DFT results

rhombohedral Ni₃Mn₃S₈ (R3̄m) | r2SCAN | electronic density of states at the Fermi level N(EF) 0.41 per eV per atom